Simulation summary

RuB2 (Pmmn), (110) surface, 4.9 Å film
functional: DFT (r2SCAN)
mean nearest-neighbour distance: 1.849 Å
separation of the film's two opposite outermost atomic planes: 3.057 Å
shortest interatomic distance d_min: 1.718 Å

Ag6Zn6Sn (C2/m), neutral Ag vacancy (site 1 of 3), 26-atom cell
functional: DFT-PBEsol
electronic density of states near the Fermi level (within about 0.4 eV): 0.290 states/eV per atom

Al2SnTe (I-42d, #122), neutral antisite Al on the Te sublattice, 32-atom simulation cell, with respect to the elemental phases
functional: PBEsol+D3(BJ)
remark: doubtful: it includes the strain energy of another functional's geometry
formation energy: 3.02 eV

Sn2Ge9Si (P3m1), Ga substituting for Sn (site 1 of 2), 1 in 8
functional: DFT (r2SCAN)
remark: doubtful: the moment doesn't fit the electron count, so bands are partly filled on this k-mesh
net magnetic moment of the simulation cell (spin only): 0.556 μB
maximum local spin moment: 0.028 μB

InGa4PN3Sb (Cm, #8)
functional: DFT (r2SCAN)
avg. distance from P to its 4 NNs: 2.374 Å
avg. distance from N to its 4 NNs: 2.077 Å

Ti3AlCu12 (Fmm2, #42)
functional: EAM (force field)
K_0: 78 GPa

(110)-oriented HfZrRuRh surface (F-43m, #216), 6.9-Å-thick slab
functional: hybrid DFT (HSE06)
remark: doubtful
electronic density of states near the Fermi level (within about 0.2 eV): 0.426 states/eV per atom

Rb4In4Po3Te (Cm, #8)
functional: BEEF-vdW
remark: doubtful: it includes the strain energy of another functional's geometry
formation energy referenced to the Cmcm phases of RbInPo and RbInTe: 0.820 meV per atom

(100)-oriented CaZnPtGe2 surface (I-4m2, #119), 8.3-Å-thick slab
functional: r2SCAN+SOC
surface energy: 0.95 J m-2

LaYAgZn (P4mm, #99), Sr substituting for Y, 1 in every 8 substituted
functional: DFT-PBEsol
electronic density of states near the Fermi level (within about 0.4 eV): 0.901 states/eV per atom

silver gallium selenide (P-4m2, #115), Cd substituting for Ga, 1 in every 8 substituted
functional: DFT-PBEsol
substitutional energy: 0.48 eV

Y4CoPd (C2/c), (001) surface, 10.2 Å film
functional: hybrid DFT (HSE06)
electronic density of states near the Fermi level (within about 0.2 eV): 0.766 states/eV per atom

ordered Tl2S0.5Te0.25Se0.25 (P-1, #2)
functional: PET-MAD-S 1.6 (machine-learned potential)
atomic volume: 33.0 Å^3/atom

WFeCo2 (P4/mmm, #123), Ni substituting for Fe, 1 in every 8 substituted
functional: DFT-PBEsol
remark: doubtful: the cells may be in different spin or electronic states, so their differences needn't come from the stated change
substitutional energy: -0.01 eV

(10-10)-oriented CePd2In surface (P6_3/mmc, #194), 4.0-Å-thick slab
functional: HSE12s
net magnetization: 0.26 μB/atom

CuHg2AlS4 (I-4, #82)
functional: DFT (r2SCAN)
K_0: 71 GPa

(101)-oriented Ni4CuAl5 surface (P4/mmm, #123), 8.5-Å-thick slab
functional: MACE-MPA-0 (machine-learned potential)
surface energy: 2.10 J m-2

K2InBiCl6 (R3, #146), neutral antisite In on the K sublattice (site 1 of 2), 30-atom host supercell
functional: MN15
computed maximum gap around the Fermi energy: 4.483 eV
computed energy separation between the highest filled and lowest empty states: 4.483 eV

(11-20)-oriented V2SiN2S2 surface (P-6m2, #187), 4.5-Å-thick slab
functional: hybrid DFT (HSE06)
computed band-gap energy: 0.00 eV

(010)-oriented YPd6Zn5 surface (Cmmm, #65), 6.2-Å-thick slab
functional: hybrid DFT (HSE06)
workfunction: 4.26 eV

(101)-oriented Hf4ZnGa surface (P4/mcc, #124), 8.1-Å-thick slab
functional: DFT (r2SCAN)
computed band-gap energy: 0.00 eV

Co3CuAl4 (P2/m), (110) surface, 11.5 Å film
functional: MACE-MPA-0 (machine-learned potential)
surface energy: 1.79 J m-2

Pd7Ni (Fm-3m, #225), neutral H interstitial defect, 32-atom host supercell
functional: DFT (r2SCAN)
largest host-atom relaxation distance: 0.048 Å

Pb3SnSe2Te2 (P4mm, #99)
functional: r2SCAN+SOC
computed energy separation between the highest filled and lowest empty states: 0.000 eV

AgGeSeS2 (C2/m, #12), sheet, 1L nanosheet
functional: rVV10
workfunction: 5.70 eV

Hf5TaC6, (010) film, approx. thickness: 15 Å, orientation: {110} (parent cubic basis)
functional: DFT-PBEsol
workfunction: 3.48 eV

(10-10)-oriented Co2AuCuSn4 surface (P-3m1, #164), 3.5-Å-thick slab
functional: hybrid DFT (HSE06)
remark: doubtful
net magnetization: 0.49 μB/atom

KAuCl2 (C2/m, #12)
functional: hybrid DFT (HSE06)
atomic volume: 39.3 Å^3/atom

silica (C2/c, #15), vanadium substituting for Si (site 1 of 2), dopant: V, 4.17%
functional: hybrid DFT (HSE06)
computed maximum gap around the Fermi energy: 3.002 eV
computed energy separation between the highest filled and lowest empty states: 3.002 eV
net magnetic moment of the simulation cell (spin only): 1 μB
maximum local spin moment: 0.784 μB
measured: undoped SiO2 (amorphous, fused silica): band gap 9.0 eV (298 K)

CuCl4 (C2/m)
functional: r2SCAN+D3(BJ)
E_f: -0.47 eV atom⁻¹

(0001)-oriented Ag2Cu3 surface (R-3m, #166), 10.7-Å-thick slab
functional: MACE-MPA-0 (machine-learned potential)
surface energy: 0.64 J m-2

Pt6AlGa (I-42m)
functional: BLYP
remark: doubtful: it includes the strain energy of another functional's geometry
formation energy referenced to the I4/mcm phases of Pt3Al and Pt3Ga: 1.718 meV per atom